Simulation summary

LiTlNpBr5 [C2/c], Mössbauer hyperfine parameters of 237Np
functional: r2SCAN
Np isomer shift relative to NpAl2: 29 mm/s

K2HgCl4·H2O [Pbam]
functional: r2SCAN
energy above the convex hull: 0.0 meV per atom
cohesion energy: 2.95 eV/atom
crystal density: 3.41 g/cm^3
formation energy per atom including spin-orbit coupling: -1.465 eV/atom